Simulation summary

Calculations on Cs4Sn4Br5Cl7 (Pm, no. 6) with Hartree-Fock (remark: doubtful: the cell and its end members may not have kept one structure) yield a ΔE_mix vs. Pnma CsSnBr3 and Pnma CsSnCl3 of 1.696 meV/atom.